Calculations on a 2D form of Te2O3F2 in P-1, #2 (1 layer) with r²SCAN+rVV10 yield an IP of 7.56 eV.

Calculations on a (110) slab of TaNbSi in Fmmm, #69 (6.6 Å film) with r2SCAN yield a calculated E_gap of 0.00 eV.

With r2SCAN, we obtain for the point defect V_Rh^{0} in Rh4NiZnIn2 in P4/mmm, #123 (32-atom cell, from the pure elements) a formation energy of 0.88 eV.

With MVS, we obtain for Ti2V2GaS8 in Imm2, #44 a near-Fermi-level density of states (DOS, window half-width ≈ 0.4 eV) of 0.348 states/eV per atom, a spin polarisation near the Fermi level of 33.70 % and a largest local spin magnetic moment μ_spin of 1.594 μB.

Calculations on the (001) surface of ThPt2 in I4/mmm (21.5 Å film) with SOGGA yield a near-Fermi-level density of states (DOS, window half-width ≈ 0.2 eV) of 0.327 states/eV per atom.

Calculations on TaWV2C4 in P2/m, #10 with PBEsol yield a near-Fermi-level density of states (DOS, window half-width ≈ 0.4 eV) of 0.485 states/eV per atom.

With PBEsol, we obtain for W-site vanadium in WCo5 in P-62m, #189 (1 in 6) (remark: doubtful) a cell length a of 4.343 angstrom, a c-axis length of 3.980 angstrom, a mean distance between the dopant and its 12 nearest neighbours of 2.486 angstrom and a change in cell volume per atom of -0.672 %.

Calculations on a (110) slab of NaBaHgBi in F-43m, #216 (8.5 Å film) with HISS+SOC yield a calculated E_gap of 0.28 eV.

With r2SCAN, we obtain for the (11-20) surface of Sr2LaRh in R3m (4.1 Å film) (remark: doubtful: the cells may differ in a second way, such as a distortion that only some of them made, so their differences needn't come from the stated change) a γ_surf of 0.42 J m-2.

With r²SCAN+D3(BJ), we obtain for the point defect Al_Ge (next to 6 Se) in Sn2Ge2SSe7 in P1, #1 (1 in 4) a calculated maximum gap around the Fermi energy of 0.319 eV and a calculated E_gap (HOMO-LUMO) of 0.000 eV.

Calculations on Mn2Ni10Al3Ga in Amm2, #38 with MACE-MPA-0 (machine-learned potential) yield a V/N of 11.8 Å3/atom.

With LDA, we obtain for the point defect Ge_Sb in BaSrAgSb in F-43m, #216 (1 in 8) a calculated E_gap (HOMO-LUMO) of 0.000 eV.

Calculations on a (110) slab of NbNi2Al in P4/mmm, #123 (5.9 Å film) with r²SCAN+rVV10 (remark: doubtful) yield a near-Fermi-level density of states (DOS, window half-width ≈ 0.2 eV) of 0.609 states/eV per atom.

Calculations on BaCuSn in C2/m, #12 with PBEsol yield a bulk modulus of 32 GPa.

Calculations on a neutral Zn-on-B antisite in LaIr2Zn2B in P4/mmm (24-atom cell) with r²SCAN+D3(BJ)-ATM yield a near-Fermi-level density of states (DOS, window half-width ≈ 0.4 eV) of 0.309 states/eV per atom.

With PBEsol+SOC, we obtain for Ta2VFe in P4/mmm, #123 a total magnetic moment per atom of 0.05 Bohr magnetons per atom.